crystal & space group & case & functional & change in total relaxation volume on association of the two defects [Å3] & maximum displacement d_max of the host atoms [Å] & Bader charge on W [e] & minimum W-Cu distance [Å] & off-center displacement of W [Å] & Bader charge on N [e] \\
\hline
Cu (copper) & Fm-3m, #225 & W_Cu + N_i defect complex, supercell of 108 sites, pair distance 1.86 Å, 4 shared host neighbours, N with 5 neighbouring Cu & DFT (r2SCAN) & 0.8 & 0.18 & 0.91 & 2.55 & 0.08 & -1.27 \\